{"formula": "reaction Ru(cod)(CO)3(g) + 19/2 O2(g) → Ru(s) + 11 CO2(g) + 6 H2(g)", "case": "cod: 1,5-cyclooctadiene", "xc": "optB88-vdW//rev-vdW-DF2", "remark": "this method missed its lab check, putting depositions too far uphill", "ZPE-uncorrected reaction energy (electronic energies only) [eV]": -38.26, "free energy of reaction, ΔG_r, at 200 °C and a partial pressure of 1 bar for each gas [eV]": -42.69, "free energy of reaction, ΔG_r, at 300 °C and a partial pressure of 1 bar for each gas [eV]": -43.44, "free energy of reaction, ΔG_r, at 400 °C and a partial pressure of 1 bar for each gas [eV]": -44.20}